Simulation summary

* Ru (P63/mmc), Ga on Ru's site at the top of the slip by 1/3[-12-10] on (10-10): DFT (r2SCAN) (remark: not checked against measurements) E_seg at the site nearest the fault plane, negative for binding -0.386 eV, E_seg at the most stable site near the fault, negative for binding -0.627 eV
* a-TiO2 slab with 4.1 surface OH per nm², HfCl4 adsorbed on a full inhibitor layer of butanethiol (bound by BuSH + OH* → C4H9S* + H2O; 2.7 per nm²), 1.46 nm² cell: r2SCAN+rVV10 (remark: not checked against measurements; one patch of a glass that a learned potential made) molecular adsorption energy, E(surface + molecule) − E(surface) − E(molecule) -2.03 eV
* tantalum boride (Ta3B2) (P4/mbm): optB88-vdW//rev-vdW-DF2 (remark: not checked against measurements) enthalpy of formation at 298 K (harmonic approximation) -0.652 eV atom⁻¹
* non-crystalline In–Ga–Zn oxide with [In]:[Ga]:[Zn] = 1:3:6, O atom (bonded to 1 In and 3 Zn; 2.80 Å from the defect) at interstitial H (charge -1; as a hydroxyl; nearest metals Zn at 2.5 Å, Zn at 2.5 Å, Zn at 2.6 Å, Zn at 2.8 Å and Zn at 3.0 Å): DFT (r2SCAN) (remark: such values missed their lab check; a learned potential made the glass; it may ionize in a larger cell; metals trap two of the electrons, and in HSE06 such forms are almost never as stable as charge +1; the sign means little, as η is near 1) NQCC C_Q for ¹⁷O -1.91 MHz, EFG asymmetry parameter η 0.96
* gas-phase dissociative ionization e⁻ + AlHEt2 → AlHEt + C2H5⁺ + 2 e⁻: ωB97M-V//ωB97X-D3(BJ) (remark: not checked against measurements) thermochemical reaction threshold ΔE(0 K) 11.32 eV
* P-4m2 phase of Si3Ge in which indium substitutes for 4.17% of the silicon atoms (1.5×10²¹ dopants per cm³), ordered alloy, periodic array of neutral dopants, site beside 2 Si and 2 Ge, at the undoped r2SCAN lattice, site symmetry mm2, no spin-orbit coupling: LAK on r2SCAN geometries (remark: not checked against measurements; another form is close in energy, and other methods may prefer it) Fermi energy below the valence band edge for jellium doping of the pure host to the same hole density 0.420 eV
* gas-phase dissociative ionization e⁻ + SnMe3(NSi2H6) → SnMe3 + NSi2H6⁺ (rearranged) + 2 e⁻: ωB97M-V//ωB97X-D3(BJ) (remark: not checked against measurements) thermochemical reaction threshold ΔE(0 K) 9.51 eV
* antipolar orthorhombic (Pbca) ZrO2 with Ge on 3.12% of the cation sites and uncompensated vacancies on 1.56% of the O sites, stress-free, one quasi-random Zr31GeO63 cell: HSE06 on r2SCAN+rVV10 geometries (remark: not checked against measurements) theoretical bandgap (counting any defect levels) 3.7 eV
* TiI4 on an a-Al2O3 surface with an OH density of 7.2 nm⁻², coverage 0.90 per nm², intact: HSE06-D3//r2SCAN+rVV10 (remark: not checked against measurements; partly dissociated, with a bond stretched by over 18%; one small patch, and a learned potential made the glass; the surface is metastable, as it has a lower form; a bond of the surface opens) adsorption energy E_ads (negative = exothermic) -2.22 eV
* single Cu atom on freestanding monolayer 1H-WSe2 with one W and three adjacent Se atoms removed from the upper face: r2SCAN+rVV10 (remark: this method missed its lab check) binding energy at the most stable site, relative to the free atom (positive = bound) 3.95 eV, transition-state energy relative to the isolated atom, for passage through the sheet -3.93 eV, adsorption energy at the most stable site relative to bulk Cu, negative if more stable than the bulk 0.18 eV, transition-state energy for passing through the sheet, relative to bulk Cu 0.20 eV, energy relative to an adatom on the pristine sheet at its deepest site -2.63 eV, relative energy of the pass-through transition state (zero: adatom on pristine sheet) -2.61 eV
* gaseous SiHCl2SiCl2: ωB97M-V//ωB97X-D3(BJ) (remark: not checked against measurements) adiabatic IE 7.38 eV
* polar orthorhombic (Pca21) Hf0.5Zr0.5O2 with Mg on 3.12% of the cation sites and compensating vacancies on 1.56% of the O sites, stress-free, one quasi-random Zr16Hf15MgO63 cell, uniform polarization reversal through the tetragonal structure: r2SCAN+rVV10 (remark: this method missed its lab check; real films switch at far lower fields) intrinsic Ec from the steepest slope of the path (forward) 11.4 MV/cm, Ec (intrinsic, max. path slope, backward) 10.3 MV/cm
* zinc-blende GeSi (F-43m), interstitial Al: HSE06 + a hydrogenic model with r2SCAN's band mass (remark: a lower state may be missing; may be too deep; this method missed its lab check) trap level Et − Ev (+1/0) 1.07 eV, trap depth Ec − Et (+1/0) 0.02 eV
* gas-phase dissociative ionization e⁻ + 1,4-C6H4(NH2)2 → C6H7N2 (SMILES [NH]c1ccc(N)cc1) + H⁺ + 2 e⁻, parent molecule: 1,4-diaminobenzene: CCSD(T)//ωB97X-D3(BJ) thermochemical reaction threshold ΔE(0 K) 17.28 eV
* hydrogen-passivated (2×1) reconstruction of the silicon (001) surface, outside the reaction site, reaction SiHCl3(g) → SiHCl2* + Cl* (dissociative adsorption; SiHCl2 goes to the Sn atom and Cl to the Si atom) at the two atoms of one dimer (bare Si and bare Sn), 2.36 nm² cell: transition-state theory on HSE06-D3(BJ)//r2SCAN+rVV10 with a ωB97M-V cluster correction (remark: r2SCAN+rVV10 missed its lab check on barriers) log10[k(800 °C)/s⁻¹], starting from the adsorbed state 9.0, log10[k(1000 °C)/s⁻¹], starting from the adsorbed state 9.5
* wurtzite CoO(0001) with 5.7 bridging OH per nm² (a model of native cobalt oxide), reaction [C4H9S]* + Hf(NMe2)4 → NMe2* + [C4H9S]Hf(NMe2)3 (Hf(NMe2)4 = tetrakis(dimethylamido)hafnium) at a full inhibitor layer of butanethiol (bound by BuSH + OH* → C4H9S* + H2O; 5.7 per nm²), 1.40 nm² cell, gas at 10 Pa: transition-state theory on r2SCAN+rVV10 (remark: not checked against measurements; from a constrained structure, not a true saddle; with estimated vibrations) Arrhenius activation energy at 250 °C, relative to the adsorbed state 7.68 eV, log10 of the prefactor of the reaction from the adsorbed state in s⁻¹ at 250 °C 9.9, log10 k_fwd (k_fwd in s⁻¹, adsorbed reactant) at 250 °C -64.1, log10 of the fraction of impinging molecules that react at 250 °C -78.9